{"compound": "CHCCCHC adsorbed on Ir(100)", "method": "RPBE//rev-vdW-DF2", "remark": "the same calculation in rev-vdW-DF2 missed its lab check", "E_form using CH4 gas and H2 gas as references [eV]": 7.15}
{"compound": "CF2C(O)CC(CF2)O* on Al/Cu-terminated η2-CuAl(001), Miller indices in the b < c < a setting", "method": "r²SCAN+rVV10//rev-vdW-DF2", "remark": "the same calculation in rev-vdW-DF2 missed its lab check", "formation energy (gas-phase reference states: H2O, CH4, HF, H2) [eV]": 9.24}